Computed values

[HSE06] polar orthorhombic hafnium oxide in Pca2_1, nearest-neighbor Si(Hf)–Al(Hf) pair, charge 0, spin 1/2, about C1 symmetry, nucleus: Hf with 7 O at 2.05 to 2.41 Å, 2.41 Å from the atom with the most spin (remark: a lower, rearranged state exists; the electron may be partly the host's own; the isotropic part lacks core polarization): ¹⁷⁷Hf Fermi contact hyperfine interaction = -9.44 MHz, dipolar ¹⁷⁷Hf hyperfine coupling constant T (A∥ = a_iso + 2T) = -0.49 MHz